DFT results

cesium yttrium sulfide CsYS$_{2}$ [#166] / BLYP / mean atomic volume 31.0 Å³/atom